r2SCAN gives Cu3GaO6 (P21/c) a density ρ of 5.31 g cm⁻³ and an energy of cohesion of 4.05 eV/atom.
r2SCAN predicts that RbNa4Hf3Ti4Te14 (P-3m1) has a density ρ of 5.87 g cm⁻³, an energy relative to competing phases of 40 meV per atom, an energy of cohesion of 3.86 eV/atom and a density of states at the Fermi energy of 0.24 per eV per atom.
r2SCAN predicts that YMgAuO3 (C2/m) has a density ρ of 6.26 g cm⁻³, an energy relative to competing phases of 277 meV per atom and an energy of cohesion of 5.34 eV/atom.
r2SCAN predicts that Sr7P2O4 (I4/mmm) has a density ρ of 3.88 g cm⁻³ and an energy of cohesion of 4.51 eV/atom.
r²SCAN+rVV10 gives Bi2O3 (Pnma) a density ρ of 8.90 g cm⁻³ and an energy of cohesion of 4.03 eV/atom. Experiment gives Bi2O3 (P21/c) a cohesive energy of 1735.6 kJ/mol (298.15 K, enthalpy of atomisation at 298 K). Experiment gives Bi2O3 (α (bismite), P21/c) a density of 9.37 g/cm³ (calculated from unit cell, X-ray density).
r²SCAN+rVV10 gives Mg3O2(SeO3) (P-1) a density ρ of 4.10 g cm⁻³, an energy relative to competing phases of 62 meV per atom and an energy of cohesion of 4.79 eV/atom.
r2SCAN gives Ti6MnAs (Pm-3) a density ρ of 5.40 g cm⁻³, an energy relative to competing phases of 89 meV per atom, an energy of cohesion of 4.59 eV/atom and a density of states at the Fermi energy of 1.00 per eV per atom.
r2SCAN gives ZrSnGe2 (Cmcm) a density ρ of 7.19 g cm⁻³, an energy relative to competing phases of 72 meV per atom, an energy of cohesion of 4.57 eV/atom and a density of states at the Fermi energy of 0.31 per eV per atom.
r2SCAN predicts that Li6LaAs3 (P31m) has a density ρ of 3.73 g cm⁻³, an energy relative to competing phases of 69 meV per atom and an energy of cohesion of 3.17 eV/atom.
r²SCAN+rVV10 predicts that ZnGa2As2 (Pmn21) has a density ρ of 5.62 g cm⁻³, an energy relative to competing phases of 32 meV per atom, an energy of cohesion of 3.09 eV/atom and a density of states at the Fermi energy of 0.07 per eV per atom.
r2SCAN gives Ti7Mn8Sn5 (P4/m) a density ρ of 6.61 g cm⁻³, an energy relative to competing phases of 28 meV per atom, an energy of cohesion of 3.97 eV/atom and a density of states at the Fermi energy of 0.78 per eV per atom.
r²SCAN+U+rVV10 gives RaFe2O3(OH)2·9H2O (P-1) a density ρ of 3.09 g cm⁻³ and an energy relative to competing phases of 33 meV per atom.
r²SCAN+rVV10 gives La2V5Sb3 (Amm2) a density ρ of 6.47 g cm⁻³, an energy relative to competing phases of 47 meV per atom, an energy of cohesion of 4.83 eV/atom and a density of states at the Fermi energy of 0.44 per eV per atom.
r2SCAN gives Ag3ZnO2 (Pmm2) a density ρ of 8.00 g cm⁻³, an energy of cohesion of 3.21 eV/atom and a density of states at the Fermi energy of 0.232 per eV per atom.
r2SCAN predicts that YSi5 (I4/mmm) has a density ρ of 3.47 g cm⁻³, an energy relative to competing phases of 250 meV per atom, an energy of cohesion of 4.65 eV/atom and a density of states at the Fermi energy of 0.44 per eV per atom.
r²SCAN+U gives Cu4SiO6 (C222) a density ρ of 5.22 g cm⁻³.
r²SCAN+rVV10 gives SnIrO4 (P21/c) a density ρ of 9.22 g cm⁻³, an energy relative to competing phases of 34 meV per atom, an energy of cohesion of 5.18 eV/atom and a density of states at the Fermi energy of 0.17 per eV per atom.
r2SCAN predicts that BaLa3O3 (P3m1) has a density ρ of 5.41 g cm⁻³, an energy relative to competing phases of 135 meV per atom, an energy of cohesion of 5.69 eV/atom and a density of states at the Fermi energy of 0.26 per eV per atom.
r2SCAN predicts that ZrNb3Mn8 (Cm) has a density ρ of 7.40 g cm⁻³, an energy relative to competing phases of -4 meV per atom, an energy of cohesion of 4.31 eV/atom and a density of states at the Fermi energy of 0.77 per eV per atom.
r2SCAN predicts that Zn2ZrGeN4 (P21/c) has a density ρ of 5.69 g cm⁻³, an energy relative to competing phases of 132 meV per atom and an energy of cohesion of 4.56 eV/atom.
r2SCAN predicts that Be13C5N2 (P-3m1) has a density ρ of 2.42 g cm⁻³, an energy relative to competing phases of 49 meV per atom and an energy of cohesion of 5.32 eV/atom.
r2SCAN gives ScMo2N3 (P3m1) a density ρ of 7.40 g cm⁻³, an energy relative to competing phases of 46 meV per atom and an energy of cohesion of 5.99 eV/atom.
r2SCAN predicts that Mg2SiO4 (Fd-3m) has a density ρ of 3.57 g cm⁻³, an energy relative to competing phases of 55 meV per atom and an energy of cohesion of 5.80 eV/atom. Experiment gives it a density of 3548 kg/m³, or 3.548 g/cm³ (ringwoodite (γ spinel), 290 K, high-pressure phase, value at zero pressure).
r²SCAN+rVV10 predicts that Bi2Sb (C2/m) has a density ρ of 8.79 g cm⁻³, an energy of cohesion of 2.63 eV/atom and a density of states at the Fermi energy of 0.051 per eV per atom. In the lab, Bi2Sb (R-3m) shows a density of 8.886 g/cm³ (287.15 K, specific gravity of Bi-Sb alloy).
r2SCAN predicts that calcium fluoride (CaF2) (P-62m) has a density ρ of 3.57 g cm⁻³, an energy relative to competing phases of 45 meV per atom and an energy of cohesion of 5.48 eV/atom. In experiments on CaF2 (Fm-3m), the cohesive energy is 1549 kJ/mol (atomization energy of the solid, per formula unit). In experiments on CaF2 (cubic, Fm-3m), the density is 3.18 g/cm³ (293 K).
r2SCAN predicts that BaPdSn (P21/c) has a density ρ of 6.85 g cm⁻³, an energy relative to competing phases of -46 meV per atom, an energy of cohesion of 3.95 eV/atom and a density of states at the Fermi energy of 0.23 per eV per atom.
r²SCAN+U predicts that lanthanum manganite (LaMnO3) (P63cm) has a density ρ of 5.61 g cm⁻³, an energy relative to competing phases of 108 meV per atom and a density of states at the Fermi energy of 0.02 per eV per atom. When LaMnO3 (distorted perovskite, pseudocubic) is measured, the density is 6.89 g/cm³ (calculated from crystal structure).
r²SCAN+rVV10 gives ZrVSbO7 (P21/m) a density ρ of 4.29 g cm⁻³, an energy relative to competing phases of -16 meV per atom and an energy of cohesion of 5.93 eV/atom.
r²SCAN+U+rVV10 gives FeSb3O6 (P21/c) a density ρ of 5.87 g cm⁻³ and an energy relative to competing phases of 40 meV per atom.
r2SCAN predicts that RbSrNbO4 (P212121) has a density ρ of 4.52 g cm⁻³, an energy relative to competing phases of 14 meV per atom and an energy of cohesion of 5.76 eV/atom.
r2SCAN gives YMo2N5 (Pnma) a density ρ of 5.18 g cm⁻³, an energy relative to competing phases of 107 meV per atom and an energy of cohesion of 5.67 eV/atom.
r2SCAN gives ScZn2Ge3 (P3m1) a density ρ of 5.69 g cm⁻³, an energy relative to competing phases of 29 meV per atom, an energy of cohesion of 3.39 eV/atom and a density of states at the Fermi energy of 0.13 per eV per atom.